First-principles data

At the DFT (r2SCAN) level, the (11-20) surface of Hf2NiCu3Al2 [P3m1] (8.3 Å film) shows a density of states within about 0.2 eV of the Fermi level of 0.671 states/eV per atom.

According to DFT (r2SCAN), BiPd2Y [P4/mmm, tetragonal] has a lattice constant a of 3.639 Å, a lattice constant c of 6.432 Å, a density of 9.956 g/cm³, a mean distance to the nearest neighbour of 2.995 Å and a mean distance from Y to its 14 nearest neighbours of 3.195 Å.